A Ga atom (bonded to 4 O; to 5 O without the defect; 3.43 Å from the defect) at an O vacancy holding one H (charge -1; as H on metal; the missing O was bonded to 1 In and 2 Ga; nearest metals In at 1.8 Å, Ga at 2.0 Å, Ga at 2.2 Å, Ga at 3.3 Å and Ga at 3.5 Å) in amorphous In-Ga oxide (In:Ga = 1:5) was studied in HSE06 on r²SCAN geometries (remark: such values missed their lab check; a learned potential made the glass; metals trap two of the electrons, and in HSE06 such forms are almost never as stable as charge +1; the sign means little, as η is near 1), where its ⁷¹Ga QCC (C_Q) equals 14.9 MHz.
Within r²SCAN, a Ga atom (bonded to 4 O and 1 H; to 4 O without the defect; 1.72 Å from the defect) at interstitial H (charge -1; as H on metal; nearest metals Zn at 1.7 Å, Ga at 1.7 Å, Ga at 2.7 Å, Zn at 2.8 Å and Zn at 3.1 Å) in amorphous Ga-Zn oxide (Ga:Zn = 1:2) (remark: such values missed their lab check; a learned potential made the glass; usually not the lowest form at this charge) is found to have a ⁷¹Ga QCC (C_Q) of 9.3 MHz and an electric field gradient asymmetry parameter of 0.60.